First-principles data

- L12 ScPd₃: HSE average DOS within approximately ±0.4 eV of the Fermi level 0.414 states/eV per atom
- Au-Ni compound AuNi₅ (C2/m, no. 12), pressure: 16 GPa: TM average DOS within approximately ±0.2 eV of the Fermi level 1.343 states/eV per atom, spin polarization around the Fermi energy -75.55 %, largest single-site spin moment (m_max) 0.676 μB